First-principles data

ordered Sr0.75Ca0.25Mg (P4/mmm)
functional: r²SCAN
shear modulus μ: 13.4 GPa
E-modulus: 33.4 GPa
Poisson ratio (ν): 0.25
volumetric mass density: 2.34 g/cm³
incompressibility K: 21.9 GPa
universal anisotropy: 2.3

Y4(Te4O10)(SO4)4 (P-1)
functional: r²SCAN
shear modulus μ: 22.0 GPa
E-modulus: 50.9 GPa
Poisson ratio (ν): 0.16
volumetric mass density: 4.07 g/cm³
incompressibility K: 21.1 GPa
universal anisotropy: 1.9

Sc2Rh2Al (Immm)
functional: r²SCAN
shear modulus μ: 38.9 GPa
E-modulus: 106 GPa
Poisson ratio (ν): 0.37
volumetric mass density: 6.12 g/cm³
incompressibility K: 131 GPa
universal anisotropy: 1.9

Rh2HfIn (I4/mmm)
functional: r²SCAN
shear modulus μ: 82.3 GPa
E-modulus: 216 GPa
Poisson ratio (ν): 0.31
volumetric mass density: 12.5 g/cm³
incompressibility K: 191 GPa
universal anisotropy: 0.53